DFT results

the reaction chain-C6* → CCCCC* + C* on Ru(0001), chain-C6: a chain of bare carbon atoms by harmonic transition-state theory on rev-vdW-DF2 (remark: this method missed its lab check on barriers) -> log10 of the rate constant of the forward reaction in s⁻¹ at 200 °C 1.3, log10 of the rate constant of the forward reaction in s⁻¹ at 300 °C 3.3, log10 of the rate constant of the forward reaction in s⁻¹ at 400 °C 4.6, log10(k_rev/s⁻¹) at 300 °C, per site at unit coverages -0.8